Calculated properties

Compound & System & Theory & Remark & C_Q(¹¹⁵In) [MHz] \\
\hline
amorphous InGaZnO4 of low density (5.53 g/cm³) & In atom (bonded to 5 O; 3.98 Å from the defect) at an O vacancy holding one H (charge -1; as H on metal; the missing O was bonded to 1 In, 1 Ga and 2 Zn; nearest metals Zn at 1.9 Å, Ga at 1.9 Å, In at 2.3 Å, Zn at 2.4 Å and Ga at 3.5 Å) & HSE06 on r2SCAN geometries & such values missed their lab check, which had only other elements; a learned potential made the glass; it may ionize in a larger cell; metals trap two of the electrons, and in HSE06 such forms are almost never as stable as charge +1 & 143 \\